Simulation summary

With r2SCAN, we obtain for a (100) slab of tetragonal thallium gallium selenide (TlGaSe2) (space group I4/mcm, #140) (15.6 Å slab) an electron affinity (EA) of 4.8 eV.
Calculations on a (11-20) slab of rhombohedral ScZnInO4 (space group R3m, #160) (8.5 Å slab) with r2SCAN yield an E_vac − E_VBM of 5.6 eV.
With AM05, we obtain for the (11-20) surface of InGaN2 (space group P3m1) (10.1 Å film) an electron affinity (EA) of 4.5 eV.
Calculations on As_Se (next to 3 Cd and 1 Zn) in trigonal ordered Cd0.5Zn0.5Se (space group P3m1, #156) (1 out of 18) with r2SCAN yield a unit cell dimension a of 4.141 angstrom, a length of lattice vector c of 6.921 angstrom, a ⟨d_NN⟩ (dopant site, 4-fold coordination) of 2.532 angstrom and a volume change per atom of -0.168 %.
Calculations on orthorhombic GeZnSnO4 (space group Imma, #74) with optB88-vdW yield an E_f of -1.5 eV atom⁻¹.
Calculations on orthorhombic ordered Al0.25In0.75P0.25As0.75 (space group Amm2, #38) with PBEsol yield a shear modulus (VRH average) of 30.77 GPa, a VRH-averaged elastic modulus E of 79.27 GPa, a mixing energy relative to In4PAs3 and Al4PAs3 in the Amm2 structure of 9.063 meV/atom, a Voigt-Reuss-Hill Poisson ratio ν_VRH of 0.288, a Vickers hardness predicted by an empirical model of 4.647 GPa and a polycrystalline longitudinal sound velocity of 4.551 km s⁻¹.
Calculations on a (010) slab of monoclinic Li3Al2GaO6 (space group C2/m, #12) (4.3 Å slab) with r2SCAN yield a ⟨d_NN⟩ of 1.855 angstrom, an extent of the slab's atomic coordinates along the surface normal of 2.902 angstrom and a smallest interatomic separation of 1.740 angstrom.
With HSEsol, we obtain for Bi_Hf (4-fold site) in tetragonal trihafnium tetranitride (Hf3N4) (space group I4_1/amd, #141) (1 out of 12) a calculated largest spacing between adjacent energy levels near the Fermi level of 0.403 eV and a calculated energy gap between occupied and unoccupied states of 0.000 eV. In the lab, undoped Hf3N4 (cubic (c-Hf3N4), I-43d) shows a band gap of 1.8 eV.